According to DFT (r2SCAN), a near-interface Si vacancy in SiO2/Si(111) (4.7 Å into Si from interface 2, 4-fold Si-coordinated site) (remark: one site in one model; one charge is only metastable; a nearby site is lower; a lower state of another sort isn't counted; includes a wider rearrangement of the stack; its rebonding leaves an atom further out short of a bond; not converged with the cell's size; the same calculation in HSE06 missed its lab check) has a Fermi energy relative to the Si VBM at which charge states +2 and +1 are equally stable of -0.53 eV.
According to HISS, a Si vacancy with added H near the interface of Si3N4 on Si(001) (1.2 Å into the Si from interface 1) (remark: one site in one model; one charge is only metastable; the passivant doesn't stay bonded at the defect; includes a wider rearrangement of the stack; its rebonding leaves an atom further out short of a bond; its depth differs with its charge; the same calculation in HSE06 missed its lab check) has a Fermi energy relative to the Si VBM at which charge states +1 and -1 are equally stable of -0.19 eV and a Fermi energy relative to the Si VBM at which charge states 0 and -1 are equally stable of -0.76 eV.
At the DFT (r2SCAN) level, H interstitial close to the Si(001)/Si2N2O interface (1.0 Å into Si from interface 1, 1 Si bonds at q = +1, 1 Si bonds at q = -1) (remark: one site in one model; one charge is only metastable; includes a wider rearrangement of the stack; the same calculation in HSE06 missed its lab check) shows a Fermi energy relative to the Si VBM at which charge states +1 and 0 are equally stable of 2.83 eV.
At the DFT (r2SCAN) level, interstitial H near the interface of HfO2/SiO2 on Si(110) (1.2 Å into the Si from interface 1, the upper (110) face of Si against SiO2, bonded to 1 O at charge +1, bonded to 1 Si at charge -1) (remark: one site in one model; a metastable level in HSE06; its depth differs with its charge; the same calculation in HSE06 missed its lab check) shows a Fermi energy relative to the Si VBM at which charge states +1 and 0 are equally stable of 0.61 eV and a Fermi energy relative to the Si VBM at which charge states 0 and -1 are equally stable of 0.74 eV.
According to HISS, 2 added H at a regular Si-Si bond near the Si4O5N2/Si(001) interface (0.1 Å into the a-Si4O5N2 from interface 2) (remark: one site in one model; one charge is only metastable; the passivant doesn't stay bonded at the defect; the defect moves or rebonds away from this site; the same calculation in HSE06 missed its lab check) has a Fermi energy relative to the Si VBM at which charge states +2 and 0 are equally stable of -0.04 eV.
At the hybrid DFT (HSE06) level, the (V_O + H) complex near the interface of a Hf0.5Zr0.5O2/SiO2 stack on a Si(001) substrate (0.1 Å into the amorphous SiO2 from interface 2, the first interface of SiO2 with Hf0.5Zr0.5O2) (remark: one site in one model; one charge is only metastable; the passivant doesn't stay bonded at the defect; its depth differs with its charge; this method missed its lab check) shows a Fermi energy relative to the Si VBM at which charge states +3 and +1 are equally stable of -0.44 eV and a Fermi energy relative to the Si VBM at which charge states +2 and +1 are equally stable of -1.58 eV.
At the DFT (r2SCAN) level, substitutional In on the Si site near the Si(001) surface covered with HfO2 (3.0 Å beneath the top (001) surface of Si in contact with HfO2, interface 1) (remark: one site in one model; the same calculation in HSE06 missed its lab check) shows a Fermi energy relative to the Si VBM at which charge states 0 and -1 are equally stable of 0.22 eV.